crystal; case; theory; remark; O K-edge absorption threshold (taken at a cross-section of 0.25 Mb) [eV]; centre of gravity of the oxygen K-edge X-ray absorption spectrum over 528–548 eV [eV]; energy of the 1st of 2 peaks in the oxygen K-edge X-ray absorption spectrum [eV]; O K-edge XAS peak position (peak 2 of 2) [eV]
amorphous oxide of In and Ga in the atomic ratio 1:1; O atom (neighbours Ga at 1.90 Å (which has 4 O), Ga at 1.96 Å (4 O), In at 2.13 Å (5 O)), defect-free, quenched sample 8, 1 eV broadening, energy scale calibrated to ZnO's measured peak; r2SCAN with half a core hole; "such values missed their lab check; a learned potential made the glass"; 532.03; 538.77; 534.4; 538.1